Computed values

We ran r²SCAN on NdRhGe3 (space group No. 107) (remark: 4f moments left out) and found that its magnetic moment per atom is 0.0 μB per atom.